Q: What does PBEsol give for TiNbSb (P4/nmm)?
A: The bulk modulus is 148 GPa.

Q: What does AM05 give for W2CrMn (Fm-3m)?
A: The bulk modulus is 313 GPa.

Task: estimate the SevenNet-0 (machine-learned potential) result for Eu3ScPt4 (P4/mmm).
Answer: bulk modulus 80 GPa

Q: What does SevenNet-0 (machine-learned potential) give for BaMgAl3 (I-4m2)?
A: The bulk modulus is 36 GPa.

Q: What does PBEsol give for HgMg5Se4Te2 (P3m1)?
A: The bulk modulus is 44 GPa.

Task: estimate the PBEsol result for Sc4RuIr (I422) (external pressure of 4 GPa).
Answer: bulk modulus 123 GPa

Task: estimate the PET-OMat-S (machine-learned potential) result for LuScTl2Se4 (P2/m).
Answer: bulk modulus 42 GPa

Task: estimate the r2SCAN result for PdNi2InSb (P3m1).
Answer: bulk modulus 135 GPa

Task: estimate the PET-OMat-S (machine-learned potential) result for WPt4Cu3 (I4/mmm).
Answer: bulk modulus 203 GPa

Task: estimate the MEAM (force field) result for MnFe4 (C2/m).
Answer: bulk modulus 162 GPa

Q: What does PET-OMAD-S (machine-learned potential) give for WZn7 (Fm-3m)?
A: The bulk modulus is 116 GPa.

Q: What does AM05 give for HgZn2Te3 (Imm2)?
A: The bulk modulus is 41 GPa.

Task: estimate the r2SCAN result for Cu2Ge3 (P63/mmc).
Answer: bulk modulus 99 GPa

Q: What does rigid-ion Morse (force field) give for Sr4ZnO5 (I4/m)?
A: The bulk modulus is 81 GPa.

Task: estimate the r2SCAN result for Ti4GaC2O (P-6m2).
Answer: bulk modulus 185 GPa

Q: What does MACE-MPA-0 (machine-learned potential) give for In3Ga2N2As3 (Cm)?
A: The bulk modulus is 66 GPa.

Q: What does PBEsol give for ScPS2Se2 (P1)?
A: The bulk modulus is 28 GPa.

Q: What does r2SCAN give for MgHg2ZnTe4 (P-4m2)?
A: The bulk modulus is 41 GPa.

Q: What does r2SCAN give for Ru3Ni (Imm2)?
A: The bulk modulus is 306 GPa.

Task: estimate the PBEsol result for Ca3CdO (Pm-3m).
Answer: bulk modulus 51 GPa

Q: What does PET-MAD-S 1.6+D3(BJ) (machine-learned potential) give for GaSeS (P-1)?
A: The bulk modulus is 33 GPa.

Q: What does HSE06 give for Pd2AgSn (P4/mmm) (on the lattice of Pd2CuSn)?
A: The bulk modulus is 209 GPa.

Task: estimate the MACE-MPA-0 (machine-learned potential) result for Ti3Si (Fm-3m).
Answer: bulk modulus 172 GPa

Q: What does r²SCAN+D3(BJ) give for Bi2SSe2 (R3m)?
A: The bulk modulus is 35 GPa.